Simulation summary

Within r2SCAN meta-GGA, the (201) surface of BaPd2Sb2 (space group P4/nmm) is found to have an electron work function of 4.1 eV.